At the PBEsol at r2SCAN's lattice level, Be incorporated on the Ga sublattice in β-gallium oxide in C2/m (defect charge -1, Ga site with coordination number 4, local symmetry Cs) shows an average distance between the defect Be atom and 3 neighboring O atoms of 1.662 Å.